Computed values

Within HSE06 on r2SCAN geometries, a Zn atom (neighbours O at 2.01, 2.03 and 2.07 Å; H at 1.65 Å; nearest metal Zn at 2.63 Å; 1.65 Å from the defect) at an O vacancy holding one H (charge -1; as H on metal; the missing O was bonded to 1 In and 2 Zn; nearest metals Zn at 1.9 Å, Zn at 2.3 Å, Zn at 2.9 Å, In at 2.9 Å and Zn at 3.3 Å) in amorphous In-Ga-Zn oxide (In:Ga:Zn = 1:1:2) (remark: such values missed their lab check; a learned potential made the glass; it may ionize in a larger cell; metals trap two of the electrons, and in HSE06 such forms are almost never as stable as charge +1; includes a lasting rearrangement of the glass) is found to have a QCC C_Q for Zn-67 of 37.8 MHz and a η (EFG) of 0.49. an isolated pair of neutral Mn and Ag atoms (lowest electronic state found, relative to the separate atoms) was studied in scalar-relativistic PBE0 (remark: not checked against measurements), where its interaction energy ΔE_int at 0.6 Å equals 1024.3 eV, its interaction energy ΔE_int at 0.7 Å equals 565.2 eV, its interaction energy ΔE_int at 0.8 Å equals 329.8 eV, its interaction energy ΔE_int at 0.9 Å equals 201.8 eV, its interaction energy ΔE_int at 1 Å equals 127.7 eV and its interaction energy ΔE_int at 1.1 Å equals 82.96 eV. Within r2SCAN+rVV10, a Pbcn ZrO2 (111) slab in vacuum (5 cation layers) (Miller indices referred to a 5.0 × 5.6 × 5.2 Å cell, 4 H2O adsorbed per 48 Å² surface cell on each side) (remark: not checked against measurements; the Pbcn crystal isn't quite a minimum; some molecules are loosely bound and turn easily; sensitive to the arrangement of H; the k-mesh can miss a band edge) is found to have an electron affinity (EA) based on the bulk conduction band edge, averaged over the top and bottom surfaces of 2.11 eV. a free-standing (101) film of 6 cation layers cut from rutile (P42/mnm) TiO2 (2×1 cell, with 2 × (O added as a peroxide) on each face per 50 Å² cell) was studied in r2SCAN+rVV10 (remark: not checked against measurements), where its Δd_1,2/d_bulk (cation layers counted from the surface, average of both surfaces) equals -0.3 %, its Δd_2,3/d_bulk (cation layers counted from the surface, average of both surfaces) equals 0.6 % and its Δd_3,4/d_bulk (cation layers counted from the surface, average of both surfaces) equals -0.5 %.